Computed values

We ran HSE06 on Co2C (Pnnm) (-2.4% uniaxial strain along [100]) and found that its density of states within about 0.2 eV of the Fermi level is 0.456 states/eV per atom, its energy relative to the unstrained cell is 4.191 meV/atom and its uniaxial stress, positive in tension is -6.200 GPa. We ran rSCAN on MgLaCu2Zn2 (P-3m1) and found that its density of states within about 0.2 eV of the Fermi level is 0.680 states/eV per atom. When Ag₂GaGeSr (Imm2, orthorhombic) is calculated with optB86b-vdW, the density of states within about 0.2 eV of the Fermi level is 0.385 states/eV per atom. When AgAl₇ (Fmmm, orthorhombic) is calculated with HSE06, the density of states within about 0.2 eV of the Fermi level is 0.307 states/eV per atom. When BaLa2Ag (P4mm) is calculated with PBEsol, the density of states within about 0.2 eV of the Fermi level is 1.243 states/eV per atom, the mean Fermi velocity is 2.749 10⁵ m/s, the shear modulus (Hill average) is 14.31 GPa, the Young's modulus (Hill average) is 36.01 GPa, the elastic constant C11 is 44.33 GPa and the elastic constant C12 is 12.58 GPa. When GeNi₂Si₅Sr₂ (Amm2, orthorhombic) (at 6 GPa) is calculated with r2SCAN+rVV10, the density of states within about 0.2 eV of the Fermi level is 0.273 states/eV per atom. When N₂TiY (R3̄m, rhombohedral) is calculated with PBEsol, the density of states within about 0.2 eV of the Fermi level is 0.311 states/eV per atom, the mean Fermi velocity is 6.061 10⁵ m/s, the shear modulus (Hill average) is 158.8 GPa, the Young's modulus (Hill average) is 385.7 GPa, the elastic constant C11 is 407.6 GPa and the elastic constant C12 is 113.1 GPa. When Au₆SnW (P4/mmm, tetragonal) is calculated with PBEsol, the density of states within about 0.2 eV of the Fermi level is 0.775 states/eV per atom, the shear modulus (Hill average) is 18.77 GPa, the Young's modulus (Hill average) is 54.14 GPa, the elastic constant C11 is 187.7 GPa, the elastic constant C12 is 138.7 GPa and the elastic constant C13 is 150.0 GPa. We ran PBEsol on AgCaGa₂Si (Imm2, orthorhombic) and found that its density of states within about 0.2 eV of the Fermi level is 0.204 states/eV per atom, its shear modulus (Hill average) is 37.05 GPa, its Young's modulus (Hill average) is 95.03 GPa, its Drude plasma energy (mean over directions) is 4.631 eV, its resistivity times mean free path, ρλ (mean over directions) is 20.50 10⁻¹⁶ Ω m² and its Poisson's ratio (Hill average) is 0.282. When AlCo₂Ga (Fm3̄m, cubic) is calculated with optB88-vdW, the density of states within about 0.2 eV of the Fermi level is 0.628 states/eV per atom, the mean Fermi velocity is 2.717 10⁵ m/s, the Drude plasma energy (mean over directions) is 4.118 eV and the resistivity times mean free path, ρλ (mean over directions) is 15.31 10⁻¹⁶ Ω m². We ran LDA on B19 NbPt and found that its density of states within about 0.2 eV of the Fermi level is 0.808 states/eV per atom and its mean Fermi velocity is 4.277 10⁵ m/s. When NiAg4Sn (C2/m) is calculated with LDA, the density of states within about 0.2 eV of the Fermi level is 0.393 states/eV per atom. We ran r2SCAN+SOC on AlPt (P4/mmm, tetragonal) and found that its density of states within about 0.2 eV of the Fermi level is 0.324 states/eV per atom. When TaIr5 (Cmmm) (+0.75% biaxial strain in the (001) plane) is calculated with PBEsol, the density of states within about 0.2 eV of the Fermi level is 0.618 states/eV per atom, the energy relative to the unstrained cell is 3.125 meV/atom and the mean in-plane stress, positive in tension is 4.557 GPa. When As₃La₆P (Cm, monoclinic) (+1% uniaxial strain along [100]) is calculated with BEEF-vdW, the density of states within about 0.2 eV of the Fermi level is 0.876 states/eV per atom, the energy relative to the unstrained cell is 0.459 meV/atom and the uniaxial stress, positive in tension is 0.458 GPa. When Ni₃Sn₄ (C2/m, monoclinic) (at 15 GPa) is calculated with r2SCAN-L, the density of states within about 0.2 eV of the Fermi level is 0.355 states/eV per atom. We ran r2SCAN on P₂Rb₄Sn (R3̄m, rhombohedral) and found that its density of states within about 0.2 eV of the Fermi level is 1.178 states/eV per atom. We ran AM05 on AlMo (Cmcm, orthorhombic) and found that its density of states within about 0.2 eV of the Fermi level is 0.710 states/eV per atom and its mean Fermi velocity is 3.538 10⁵ m/s. We ran HSE06 on Al₂Ca₂In (Immm, orthorhombic) (on the lattice of Ca2Zn2In) and found that its density of states within about 0.2 eV of the Fermi level is 0.535 states/eV per atom. When AgAlTi₆ (P6̄m2, hexagonal) is calculated with MS1 (remark: doubtful: the average over energy may be far from the value at the Fermi level itself, and can even change the other way), the density of states within about 0.2 eV of the Fermi level is 1.422 states/eV per atom. We ran r2SCAN on AuCuHf (P4/nmm, tetragonal) (on the lattice of HfPdCu) and found that its density of states within about 0.2 eV of the Fermi level is 0.432 states/eV per atom, its Drude plasma energy (mean over directions) is 3.021 eV, its Drude plasma energy (in the basal plane) is 3.386 eV, its Drude plasma energy (along c) is 2.107 eV, its resistivity times mean free path, ρλ (mean over directions) is 22.73 10⁻¹⁶ Ω m² and its resistivity times mean free path, ρλ (in the basal plane) is 18.29 10⁻¹⁶ Ω m². We ran HSE12 on Hf₂N₄VZr (P3m1, trigonal) (on the lattice of Hf2ZrTaN4) and found that its density of states within about 0.2 eV of the Fermi level is 0.297 states/eV per atom. When AlFe₆Ge (P4/mmm, tetragonal) is calculated with r2SCAN, the density of states within about 0.2 eV of the Fermi level is 0.441 states/eV per atom, the spin polarisation near the Fermi level is 12.00 % and the largest spin moment on one atom is 2.642 μB. When F₄N₂Ta (P1̄, triclinic) is calculated with MVS, the density of states within about 0.2 eV of the Fermi level is 0.696 states/eV per atom. When Hf₂Se₄TaTe₂ (C2/m, monoclinic) is calculated with rVV10 (remark: doubtful), the density of states within about 0.2 eV of the Fermi level is 0.407 states/eV per atom. We ran r2SCAN+rVV10 on BaZnNiGa (R3m) and found that its density of states within about 0.2 eV of the Fermi level is 0.604 states/eV per atom, its mean Fermi velocity is 4.287 10⁵ m/s, its Drude plasma energy (mean over directions) is 4.242 eV, its Drude plasma energy (in the basal plane) is 4.951 eV, its Drude plasma energy (along c) is 2.228 eV and its resistivity times mean free path, ρλ (mean over directions) is 16.27 10⁻¹⁶ Ω m². When PdSi₂ (Fm3̄m, cubic) (on the lattice of PdAl2) is calculated with LDA, the density of states within about 0.2 eV of the Fermi level is 0.329 states/eV per atom and the mean Fermi velocity is 7.928 10⁵ m/s. We ran r2SCAN+rVV10 on IrRhRuW (Pmmm, orthorhombic) and found that its density of states within about 0.2 eV of the Fermi level is 0.429 states/eV per atom, its mean Fermi velocity is 5.969 10⁵ m/s, its Drude plasma energy (mean over directions) is 5.790 eV and its resistivity times mean free path, ρλ (mean over directions) is 10.76 10⁻¹⁶ Ω m². We ran r2SCAN+SOC on AgGaPdPt (P4mm, tetragonal) (on the lattice of PtPdAgAl) and found that its density of states within about 0.2 eV of the Fermi level is 0.254 states/eV per atom and its mean Fermi velocity is 9.380 10⁵ m/s. When CuNi₂Ru (P6̄m2, hexagonal) (+1% biaxial strain in the (11-20) plane) is calculated with PBEsol, the density of states within about 0.2 eV of the Fermi level is 1.094 states/eV per atom, the mean Fermi velocity is 3.153 10⁵ m/s, the energy relative to the unstrained cell is 2.964 meV/atom and the mean in-plane stress, positive in tension is 3.980 GPa. We ran LDA on AlFeMn₂ (F4̄3m, cubic) (remark: doubtful) and found that its density of states within about 0.2 eV of the Fermi level is 1.091 states/eV per atom, its mean Fermi velocity is 1.137 10⁵ m/s, its spin polarisation near the Fermi level is 92.07 % and its largest spin moment on one atom is 2.778 μB. We ran MVS on P₂ScTi (I4₁/amd, tetragonal) and found that its density of states within about 0.2 eV of the Fermi level is 0.422 states/eV per atom.